Calculated properties

At the PBE level, hexagonal PdSb (palladium monoantimonide) (P6<sub>3</sub>/mmc, no. 194) (B4-type starting model) shows a N(E) within ~0.2 eV of E<sub>F</sub> of 0.676 states/eV per atom.

At the PBEsol level, tetragonal BaSrZr<sub>2</sub>O<sub>6</sub> (P4/mmm, no. 123) (uniaxial strain ε = +2.4% along [001]) (remark: doubtful) shows a m<sub>h</sub>* (harmonic average over directions) of 1.265 mₑ.

According to PBE, ReMoO6 (P4/mmm) has an average volume per atom of 13.8 A^3/atom.

According to SevenNet-0 (machine-learned potential), orthorhombic Fe<sub>3</sub>PtPdNi (Amm2, no. 38) (uniaxial strain ε = -0.8% along [100]) has an average volume per atom of 13.0 A^3/atom.

According to vdW-DF2, orthorhombic CoZrH<sub>3</sub> (Cmcm, no. 63) (spin polarization neglected) has a calculated band-gap energy of 0.00 eV.

According to r2SCAN+rVV10, monoclinic MoPtS<sub>3</sub>Se (Pm, no. 6) has a crystallographic density D<sub>x</sub> of 6.270 g/cm³, a ⟨d<sub>NN</sub>⟩ of 2.388 Å, an a-axis length of 5.748 Å, a b-axis length of 3.413 Å, a lattice constant c of 6.309 Å and an interaxial angle β in the conventional cell of 94.13 °.

According to GW (G₀W₀@PBE), cubic ZnO (zinc monoxide) (F-43m, no. 216) has a calculated band-gap energy of 1.72 eV. Measurements on ZnO (F-43m) find a band gap of 3.27 eV (zinc blende).

At the PBE level, monoclinic Pt<sub>3</sub>Cd<sub>3</sub>SnSb (Pm, no. 6) (-2% biaxial strain parallel to (100)) shows a longest Sn bond length in the first coordination shell of 2.750 Å and a lattice strain perpendicular to the (100) planes of 2.444 %.

At the PBEsol level, cubic Cs<sub>2</sub>HgBiF<sub>6</sub> (Fm-3m, no. 225) (at a pressure of 4 GPa) shows a calculated band-gap energy of 0.00 eV.

According to PBE, monoclinic KTiHf<sub>2</sub>O<sub>6</sub> (C2/m, no. 12) has an average volume per atom of 15.5 A^3/atom.

According to PBE, YSc2InN4 (Cm) has a m<sub>h</sub>* (harmonic average over directions) of 0.421 mₑ.

According to PBEsol, monoclinic ZnGa<sub>2</sub>Se<sub>2</sub>Te<sub>2</sub> (C2, no. 5) has a ΔE<sub>f</sub> of -0.46 eV per atom.

According to PBE, a nanosheet of BiSbS<sub>3</sub> has a calculated band-gap energy of 0.85 eV.

At the AM05 level, face-centered cubic platinum shows a B<sub>0</sub> of 288 GPa. In the lab, it shows a bulk modulus of 276 GPa (fcc, 298 K, annealed).

According to SevenNet-0 (machine-learned potential), cubic GeSi<sub>7</sub> (P-43m, no. 215) has an energy per atom referenced to the P1 structure of -0.59 meV atom⁻¹.

According to non-SCC DFTB+LJ (tight binding), a nanosheet of MoS<sub>2</sub> (moly disulfide) (uniaxially strained in-plane by -1.6%, normal to a shortest lattice vector) (remark: without LO-TO splitting) has an ω<sub>max</sub>(Γ) of 731 cm^-1.